DFT results

crystal	symmetry	theory	cell volume per atom [A^3/atom]
SrLaN4	C2	r²SCAN	14.9